Calculations on H|Si1Ge2Si1|NC at −2% strain with 10.5×10¹² electrons per cm² with our DFT code (LDA, charged gate) yield a Stark-induced change in the band gap of -49 meV, a gate bias voltage of 1.72 V and a capacitance equivalent thickness of 1.67 nm.
Calculations on lithium-doped CuInSe₂ containing 5 mol% CuGaSe₂, with a dopant concentration of 10^15 cm⁻³, grown at 350 °C with anion and copper shares of 1 and 0.8 respectively with VASP (PBEsol with hybrid band edges) yield a log10 of the hole concentration in cm⁻³ of 16.02, a log10(compensating charge concentration [cm^-3]) of 19.61 and a supersaturation expressed as a chemical potential difference of -0.827 eV.